r2SCAN predicts that Mg2TcO4 [Imm2] has a ΔHf of -2.42 eV per atom.
Experimentally, MoO2 (P21/c) has a formation enthalpy of -140 kcal/mol. r²SCAN+U gives MoO₂ (molybdenum dioxide) [Pbcn, no. 60] a ΔHf of -2.00 eV per atom.
r2SCAN gives Rh₄PbBiSb₂ [Pm, no. 6] a ΔHf of -0.37 eV per atom.
PBE predicts that RuN₂ (ruthenium dinitride) [Pnnm, no. 58] has a ΔHf of 0.38 eV per atom.